Computed values

La2TeO6 (P212121), Ca on La's site by the study of a defect (r²SCAN, against HSE06's band edges, with one trapped carrier's self-interaction removed) => acceptor-related photoluminescence band maximum ħω_max 2.46 eV, E_form (mid-gap Fermi level, growth conditions favoring the defect) 0.31 eV
Na2Ba2(O2)3 (C2/m) by HSE06 => computed minimum direct energy gap 4.02 eV, computed E_g (with SOC) 4.02 eV